Calculated properties

DFT (PBEsol) gives Y₂ScAl₆ (P6/mmm) a formation energy of -0.50 eV atom⁻¹.

DFT (r2SCAN) gives Pd₂AuSn (Fm3̄m) a formation energy of -0.37 eV atom⁻¹.

hybrid DFT (HSE06) gives Mg2PtAg (Fm-3m) (remark: doubtful: it includes the strain energy of another functional's geometry) a formation energy of -0.62 eV atom⁻¹.

BEEF-vdW gives La₂RhAu (Amm2) a formation energy of -0.80 eV atom⁻¹.

rVV10 gives Ag₂Bi₂O₂SSe (P4mm) a formation energy of -0.73 eV atom⁻¹.

DFT (r2SCAN) gives Cd₅HgSe₄Te₂ (P3m1) a formation energy of -0.59 eV atom⁻¹.

r2SCAN+SOC predicts that TaCu (Pnma) has a formation energy of 0.18 eV atom⁻¹.

RPA@r2SCAN gives L12 Pd₃Ag a formation energy of -0.02 eV atom⁻¹.

r2SCAN+rVV10 gives Zr₄Pt₄PbGeSn₂ (Cm) (remark: doubtful: it includes the strain energy of another functional's geometry) a formation energy of -1.08 eV atom⁻¹.

vdW-DF2 gives HfZrSnS₆ (R3) a formation energy of -1.35 eV atom⁻¹.

AM05 gives NiLuZn (P-62m) (remark: doubtful: it includes the strain energy of another functional's geometry) a formation energy of -0.29 eV atom⁻¹.

MS-PBEl predicts that LuRu₂P₂ (I4/mmm) has a formation energy of -0.97 eV atom⁻¹.

DFT (r2SCAN) predicts that TiTa₂Si₂C₅ (P3m1) has a formation energy of -0.20 eV atom⁻¹.

LAK predicts that Pb2AlNbO6 (Fm-3m) has a formation energy of -2.43 eV atom⁻¹.

r2SCAN+rVV10 predicts that RhIn₂ (P4/mmm) has a formation energy of -0.41 eV atom⁻¹.

r2SCAN+SOC gives Pb4SSe2Te (R3m) (remark: doubtful: it includes the strain energy of another functional's geometry) a formation energy of -0.52 eV atom⁻¹.

hybrid DFT (HSE06) predicts that TiPtHg (P4/nmm) has a formation energy of -0.56 eV atom⁻¹.

vdW-DF2 gives Sc₂Ni₂Si (Immm) a formation energy of -0.63 eV atom⁻¹.

DFT (LDA) gives Pt₂InZn (Pmmm) a formation energy of -0.47 eV atom⁻¹.

rVV10 gives CaAs₂ (C2/m) (remark: doubtful: it includes the strain energy of another functional's geometry) a formation energy of -0.62 eV atom⁻¹.

MS0 gives AuCu₅ (P6̄2m) (remark: doubtful: it includes the strain energy of another functional's geometry) a formation energy of -0.02 eV atom⁻¹.

vdW-DF-cx predicts that BaSr₂Ca₂O₅ (C2/m) has a formation energy of -3.05 eV atom⁻¹.

SevenNet-0 (machine-learned potential) gives La₃NOSe₂ (C2/m) a formation energy of -2.35 eV atom⁻¹.

hybrid DFT (HSE06) predicts that ordered PbGe₀.₄Si₀.₆ (R3m) (remark: doubtful: it includes the strain energy of another functional's geometry) has a formation energy of 0.35 eV atom⁻¹.

DFT (r2SCAN) predicts that Fe₄Ni₅ (I4/mmm) has a formation energy of -0.08 eV atom⁻¹.

HSE06+D3(BJ) gives Te₄Bi₃AsSe₂ (Cm) a formation energy of -0.24 eV atom⁻¹.

mBEEF gives ZrIrGe (P6̄m2) a formation energy of -0.90 eV atom⁻¹.

DFT (PBEsol) gives LaSn₂ (P3̄m1) a formation energy of -0.59 eV atom⁻¹.

SG4 predicts that NaRbBi₂S₄ (C2) (remark: doubtful: it includes the strain energy of another functional's geometry) has a formation energy of -0.64 eV atom⁻¹.

r2SCAN+SOC predicts that In₈SnPb (C2/m) (remark: doubtful: it includes the strain energy of another functional's geometry) has a formation energy of 0.03 eV atom⁻¹.

DFT (r2SCAN) predicts that ZnAg2SiTe4 (I-42m) has a formation energy of -0.20 eV atom⁻¹.

DFT (r2SCAN) predicts that GeV₂C₂Sn (P3m1) has a formation energy of 0.58 eV atom⁻¹.